Simulation summary

BeTi2Ge3Te (space group P4/nmm, #129), (001) surface plane by DFT-r2SCAN → WF 4.89 eV
BiTc3Zr4Ba (space group P4/nmm, #129) by DFT-r2SCAN → magnetization M 0.00 μB/atom
BiSnMn3 (space group R-3m, #166) by DFT-r2SCAN → formation energy from the elements 0.04 eV atom⁻¹
Ag3TaF8 (space group I422) by DFT-r2SCAN → cell volume per atom 14.3 Å³ per atom
PdMg2Te2 (space group I-42d, #122), (100) surface plane by r2SCAN+rVV10 → surface energy σ 0.61 J/m^2
VCuCaO4F (space group C2/c, #15) by DFT-r2SCAN → modulus of rigidity 35 GPa, Young's modulus E 92 GPa
V3Mn4Al (space group Im-3m) by DFT-r2SCAN → modulus of rigidity 84 GPa, Young's modulus E 199 GPa
Zr3CN2 (space group P-3m1), (10-12) surface by the study of adsorption in HSE06 (starting from r2SCAN's structures) → ΔE_H* (HSE06) -0.10 eV, ΔE_Cl* (HSE06) -2.19 eV, hydrogen adsorption energy minus chlorine adsorption energy with the HSE06 hybrid functional 2.09 eV